r2SCAN meta-GGA predicts that AlCoNi₁₄ (No. 38) has a nearest neighbours (Co–Ni) of 2.45 Å, a nearest neighbours (Ni–Ni) of 2.46 Å and a nearest neighbours (Ni–Al) of 2.47 Å.

r2SCAN+U+rVV10 predicts that Cs2NaNiBr6 (P-3m1) has a nearest neighbours (Ni–Br) of 2.54 Å, a nearest neighbours (Na–Br) of 2.83 Å and a nearest neighbours (Cs–Br) of 3.69 Å.

r2SCAN+rVV10 gives PdC₁₀N₂H₁₀Cl₂ (No. 2) a nearest neighbours (H–C) of 1.08 Å, a nearest neighbours (N–C) of 1.34 Å, a nearest neighbours (N–Pd) of 2.02 Å and a nearest neighbours (Pd–Cl) of 2.32 Å.

r2SCAN+U+rVV10 predicts that Be₂Cl₈MnRb (No. 2) has a nearest neighbours (Be–Cl) of 1.95 Å, a nearest neighbours (Mn–Cl) of 2.34 Å and a nearest neighbours (Rb–Cl) of 3.39 Å.